Calculated properties

r2SCAN meta-GGA gives Cu3PO4 in I-42m an optical reflectivity R at 450 nm of 13 %, an optical reflectivity R at 550 nm of 13 %, an optical reflectivity R at 633 nm of 13 % and an optical reflectivity R at 650 nm of 13 %.
r2SCAN meta-GGA gives Sc4IrCu2Al in R-3m an optical reflectivity R at 450 nm of 45 %, an optical reflectivity R at 550 nm of 46 %, an optical reflectivity R at 633 nm of 49 % and an optical reflectivity R at 650 nm of 49 %.
r2SCAN meta-GGA predicts that Fe3B4 in Immm has an optical reflectivity R at 450 nm of 45 %, an optical reflectivity R at 550 nm of 46 %, an optical reflectivity R at 633 nm of 48 % and an optical reflectivity R at 650 nm of 48 %.
r2SCAN meta-GGA predicts that AgZn3Ga4 in C2/m has an optical reflectivity R at 450 nm of 87 %, an optical reflectivity R at 550 nm of 85 %, an optical reflectivity R at 633 nm of 83 % and an optical reflectivity R at 650 nm of 83 %.
r2SCAN meta-GGA gives MgPt6Zn5 in Immm an optical reflectivity R at 450 nm of 52 %, an optical reflectivity R at 550 nm of 57 %, an optical reflectivity R at 633 nm of 60 % and an optical reflectivity R at 650 nm of 60 %.
r2SCAN meta-GGA gives Y2PtIn in P4/mmm an optical reflectivity R at 450 nm of 47 %, an optical reflectivity R at 550 nm of 49 %, an optical reflectivity R at 633 nm of 52 % and an optical reflectivity R at 650 nm of 52 %.
r2SCAN meta-GGA predicts that La3Ga2Al in P4/mmm has an optical reflectivity R at 450 nm of 63 %, an optical reflectivity R at 550 nm of 62 %, an optical reflectivity R at 633 nm of 57 % and an optical reflectivity R at 650 nm of 59 %.
r2SCAN meta-GGA gives YPd2Al2 in P4/nmm an optical reflectivity R at 450 nm of 45 %, an optical reflectivity R at 550 nm of 60 %, an optical reflectivity R at 633 nm of 73 % and an optical reflectivity R at 650 nm of 74 %.